{"compound": "pristine monoclinic HfO2(-111)", "system": "one impact of a neutral 25 eV Ar atom, at 55° polar incidence onto a 0 K slab, trajectory passing 1.80 Å from Hf 1.2 Å below the top and 1.58 Å from O 0.4 Å below the top, depths measured from the host's highest atom, positive downward, negative above", "method": "r2SCAN molecular dynamics", "remark": "one trajectory, not a mean", "projectile depth at 36.8 fs [angstrom]": -0.74, "projectile depth at 43.3 fs [angstrom]": -0.55, "projectile depth at 63.8 fs [angstrom]": -0.54, "projectile depth at 89.1 fs [angstrom]": -1.31, "projectile depth at 112.7 fs [angstrom]": -2.19, "projectile depth at 147 fs [angstrom]": -3.46}